First-principles data

We ran r²SCAN on MgZnO2 (Pmc21) with Mo on 6.25% of the Mg sites (1.3×10²¹ cm⁻³) (ordered alloy, periodic array of neutral dopants, at the undoped r2SCAN lattice, site symmetry 1, no spin-orbit coupling) (remark: not checked against measurements; another form is close in energy, and other methods may prefer it) and found that its dopant scattering potential for electrons (rms matrix element times cell volume, between states 0.74 Å⁻¹ apart and 1.26 eV from the band edge) is 76 eV Å³.
When AlN in the P63mc structure containing 6.7×10²⁰ sulfur impurities per cubic centimeter on 1.39% of the nitrogen lattice positions (periodic array of neutral dopants, at the undoped r2SCAN lattice, site symmetry m, no spin-orbit coupling) is calculated with r²SCAN (remark: not checked against measurements), the dopant scattering potential for electrons (rms matrix element times cell volume, between states 0.42 Å⁻¹ apart and 0.50 eV from the band edge) is 83 eV Å³.
When InSb (F-43m) with N replacing 6.25% of the Sb atoms (9.0×10²⁰ cm⁻³) (periodic array of neutral dopants, at the undoped r2SCAN+rVV10 lattice, no spin-orbit coupling) is calculated with HSE06 on r2SCAN geometries (remark: not checked against measurements; the doped cell's gap is inverted; the doped cell is a semimetal), the dopant scattering potential for electrons (rms matrix element times cell volume, between states 0.96 Å⁻¹ apart and 0.72 eV from the band edge) is 160 eV Å³.
We ran r²SCAN on Ge-doped anatase TiO₂ (I41/amd) with 6.25% of the Ti sites substituted (1.8×10²¹ cm⁻³) (periodic array of neutral dopants, at the undoped r2SCAN lattice, no spin-orbit coupling) (remark: not checked against measurements) and found that its dopant scattering potential for electrons (rms matrix element times cell volume, between states 0.66 Å⁻¹ apart and 0.12 eV from the band edge) is 39 eV Å³.
When As-doped Si₃Ge (P-4m2, 1.04% of Si sites substituted, 3.8×10²⁰ cm⁻³) (ordered alloy, periodic array of neutral dopants, site beside 2 Si and 2 Ge, at the undoped r2SCAN lattice, site symmetry mm2, no spin-orbit coupling) is calculated with r²SCAN (remark: not checked against measurements; another form is close in energy, and other methods may prefer it), the dopant scattering potential for electrons (rms matrix element times cell volume, between states 0.57 Å⁻¹ apart and 0.21 eV from the band edge) is 18 eV Å³.